When penroseite (nickel diselenide) is calculated with hybrid DFT (HSE06), the calculated VBM–CBM gap is 1.6 eV. When Rh4AgGa5 (P4/mmm) is calculated with DFT (r2SCAN) (remark: metallic, and in good metals electrons carry most of the heat), the bulk/shear modulus ratio is 3.72, the longitudinal sound velocity is 4.64 km/s, the transverse elastic wave velocity vt is 2.07 km/s, the average speed of sound is 2.33 km/s, the Debye temperature is 286 K and the theoretical minimum κL is 0.83 W/m·K. When BaZr(PO4)2 (P-3) is calculated with DFT (r2SCAN), the average Bader volume per Ba atom is 24.9 Å3, the average Bader volume per Zr atom is 10.0 Å3, the average Bader volume per P atom is 2.8 Å3 and the average Bader volume per O atom is 16.7 Å3. When FrRh(SO4)2 (P-1) is calculated with DFT (r2SCAN), the mean atomic volume is 15 A^3/atom. We ran DFT (r2SCAN) on Zr2Au4Al3 (Cmce) and found that its magnitude of ms(Zr) with SOC is 0.18 μB and its total spin mag. moment incl. SO coupling is 0.60 μB per formula unit. When CaYbBr4 (C2/m) is calculated with r²SCAN+rVV10, the me* along b is 0.58 m_0, the effective electron mass in the c direction is 0.58 m_0 and the effective mass of electrons normal to the (100) plane is 1.9 m_0. When Bi2Ge2Te5 (R3m) is calculated with r²SCAN+rVV10 shifted to the HSE06 gap, the long-wavelength refractive index is 5.61, the optical permittivity ε_opt is 31.5, the index of refraction at 589 nm is 6.20, the optical birefringence (λ → ∞) is 0.281, the refractive-index anisotropy at 589 nm is 0.272 and the absorption threshold for vertical transitions at α = 1 μm⁻¹ is 0.55 eV. We ran DFT (r2SCAN) on LaScAu4 (P4/mmm) and found that its average Bader volume per La atom is 20.1 Å3, its average Bader volume per Sc atom is 10.8 Å3 and its average Bader volume per Au atom is 23.7 Å3. We ran r²SCAN+rVV10 on Rb2PmUTe4 (P2/m) and found that its total magnetic moment μ_tot excluding 4f electrons is 3 μB per formula unit and its magnetic polarization J with 4f moments omitted is 0.11 T. When Cs2PbCu2Br6 (C2/m) is calculated with r²SCAN+rVV10, the 5p orbital population per Cs atom (occupied states) is 6.0, the mean energy of the filled cesium 5p states measured from the valence band edge is -8.16 eV, the 6s orbital population per Pb atom (occupied states) is 2.0, the mean energy of the filled lead 6s states measured from the valence band edge is -7.48 eV, the 6p orbital population per Pb atom (occupied states) is 1.4 and the 3d orbital population per Cu atom (occupied states) is 9.8. We ran r²SCAN+rVV10 on NaLaSeS (R3m) and found that its energy above the convex hull is 4 meV/atom, its atomisation energy per atom is 4.85 eV/atom and its ρ is 4.27 g/cc. We ran r²SCAN+SOC on C19H13N (C2/c) and found that its r2SCAN-calculated gap including spin-orbit effects is 2.02 eV. We ran DFT (r2SCAN) on CrAu8Ga2 (C2/m) and found that its absolute value of eQV_zz/h at the gallium nucleus is 18.0 MHz and its highest zero-field quadrupole resonance frequency of the Ga nuclei is 10.0 MHz. We ran r²SCAN+rVV10 on InSn2Sb3 (I4/mmm) and found that its unscreened Drude plasma energy is 7.44 eV, its minimum Drude plasma frequency over polarization directions is 7.17 eV, its energy of the lowest plasmon mode is 14.31 eV, its LSPR quality factor −ε′/ε″ (λ = 633 nm) is 1.0, its opaque-surface solar absorptance α_sol is 19 % and its luminous transmittance of a 10 nm thick film is 13 %. We ran r²SCAN+rVV10 shifted to the HSE06 gap on Cs2Li2NpS4 (C2/m) and found that its long-wavelength refractive index is 2.10, its optical permittivity ε_opt is 4.41, its index of refraction at 589 nm is 2.19, its optical birefringence (λ → ∞) is 0.099, its refractive-index anisotropy at 589 nm is 0.127 and its Abbe number is 15. When YMg5 (P4/mmm) is calculated with DFT (r2SCAN), the formation energy is 0.0 eV/atom. We ran hybrid DFT (HSE06) on Cu(C3H4O3N)2·2H2O (P-1) and found that its magnitude of the largest Cu magnetic moment within atomic spheres is 0.76 μB. When Rh2PtB2 (Cc) is calculated with DFT (r2SCAN), the C_abs/V of a small sphere in water (400–700 nm) is 14 μm²/μm³ and the C_abs/V of a small sphere in water (700–1350 nm) is 5.9 μm²/μm³. We ran DFT (r2SCAN) on the 119Sn Mössbauer spectrum of SrAu4Sn12 (Im-3) and found that its chemical isomer shift of tin relative to SnO2 or CaSnO3 is 2.22 mm/s, its Sn quadrupole splitting is 0.57 mm/s, its principal EFG component Vzz at the Sn site is -6.45 ×10²¹ V/m² and its electric field gradient asymmetry η at the tin nucleus is 0.67. We ran DFT (r2SCAN) on Co3Ni5 (Cmmm) and found that its calculated VBM–CBM gap is 0.0 eV. When Ti2V(PO4)3 (R-3c) is calculated with r²SCAN+U, the shortest P–O bond length is 1.52 Å, the shortest Ti–O bond length is 1.92 Å and the shortest V–O bond length is 2.19 Å. We ran DFT (r2SCAN) on V3WCr2 (P4/mmm) and found that its CIE 1976 lightness is 80, its CIELAB a* is -1, its CIELAB yellow-blue coordinate b* is 0.00 and its C* value in CIELAB color space is 1. When V2Rh9Pd (P4/mmm) is calculated with DFT (r2SCAN), the calculated VBM–CBM gap is 0.0 eV. When Y3In (I4/mmm) is calculated with DFT (r2SCAN), the unscreened Drude plasma energy is 1.41 eV, the minimum Drude plasma frequency over polarization directions is 1.33 eV, the energy of the lowest plasmon mode is 12.56 eV, the LSPR quality factor −ε′/ε″ (λ = 633 nm) is 0.36, the opaque-surface solar absorptance α_sol is 42 % and the luminous transmittance of a 10 nm thick film is 30 %.